Q: What does PBE give for a sheet of NbO2 (+0.8% uniaxial strain along a shortest lattice vector) (remark: doubtful: the cells may differ in a second way, such as a distortion that only some of them made, so their differences needn't come from the stated change)?
A: The density of states within about 0.2 eV of the Fermi level is 0.676 states/eV per atom, the energy relative to the unstrained cell is -0.640 meV/atom and the uniaxial stress, positive in tension is 0.671 N/m.